First-principles data

According to HSE06, YSc2Al3N6 [Cm] (remark: doubtful: it includes the strain energy of another functional's geometry) has an energy of mixing from YSc5N6 and YAl5N6 in the C2/m structure of 101.9 meV/atom.